isolated slab with 6 metal-atom layers built from bulk P21/c ZrO<sub>2</sub> in the (001) orientation, 2×1 cell, bare, 2 Al on Zr sites and 1 O vacancy per 54 Å² cell, dopants in the outermost cation layer | LDA on r²SCAN+rVV10 geometries (remark: the same calculation in r2SCAN+rVV10 missed its lab check; the doped film is only metastable with the dopants in the middle) | Al segregation energy with respect to the middle of the slab (negative values favor segregation) -0.917 eV per Al